DFT results

| crystal | system | functional | remark | result |
|---|---|---|---|---|
| hydroxylated α-Al2O3(0001) (15.3 bridging OH/nm²) | surface O atom (bonded to H and 2 Al, and to In of the adsorbate; donating 2 H bonds to O; 0.2 Å above the adsorbate-free surface's top heavy atom) beside intact adsorbed In(acac)3, adsorbed at a surface density of 0.73 × 10¹⁴ per cm² | r2SCAN+rVV10 | - | length of the O–H bond 0.99 Å; min. O-Al bond distance 1.90 Å; distance from O to its farthest bonded Al neighbor 2.16 Å; bond length between surface O and adsorbate In 2.22 Å; shortest H···O distance as hydrogen-bond donor 2.04 Å |
| hydroxylated monoclinic HfO2(-111) slab carrying 2.3 terminal OH groups, 2.3 bridging OH groups and 2.3 H2O molecules per square nanometer of surface | surface O atom (bonded to H and Hf, and to Hf of the adsorbate; donating an H bond to O; 0.3 Å below the adsorbate-free surface's top heavy atom; one of 2 alike) beside reacted Hf(NEtMe)4 (turned into C12H33HfN4 (with H from the slab, on Hf and O)), adsorbed at a surface density of 0.76 × 10¹⁴ per cm² | r2SCAN+rVV10 | other products may be lower | length of the O–H bond 0.98 Å; length of the O–Hf bond 2.20 Å; bond length between surface O and adsorbate Hf 2.18 Å; H···acceptor distance of the hydrogen bond donated to O 1.83 Å |
| unpassivated Si(111) surface in the 2×2 adatom–rest-atom structure | O atom (bonded to H and C, and to Si of the surface) of intact adsorbed MeOH, adsorbed at a surface density of 0.65 × 10¹⁴ per cm² | r2SCAN+rVV10 | the real surface's full reconstruction is left out | length of the O–H bond 0.97 Å; length of the O–C bond 1.46 Å; distance from adsorbate O to the bonded surface Si atom 2.01 Å; Δz above the uppermost heavy atom of the adsorbate-free surface 2.0 Å |
| Pt(111) with a quarter monolayer of O adsorbed at fcc hollows in a (2×2) pattern | surface O atom (bonded to H and 2 Pt; 0.5 Å above the adsorbate-free surface's top heavy atom) beside the adsorbed product of the step RuCp2 → C10H9Ru* + H* (RuCp2 dissociates at a C-H bond of a ring), adsorbed at a surface density of 0.94 × 10¹⁴ per cm² | r2SCAN+rVV10 | the program warned about the relaxation's electronic state; the product may have lower forms | length of the O–H bond 0.97 Å; min. O-Pt bond distance 2.14 Å; distance from O to its farthest bonded Pt neighbor 2.23 Å |
| α-quartz SiO2(0001) with 9.7 geminal silanols per nm² | O atom (in a molecule with no bond to the surface; bonded to H and C; accepting an H bond from O, donating an H bond to O) of intact adsorbed iPrOH, coverage 0.70 per nm² | r2SCAN+rVV10 | - | length of the O–H bond 0.98 Å; length of the O–C bond 1.45 Å; r(H···A) as hydrogen-bond acceptor from O–H 1.54 Å; H···acceptor distance of the hydrogen bond donated to O 1.82 Å; Δz above the uppermost heavy atom of the adsorbate-free surface 1.8 Å |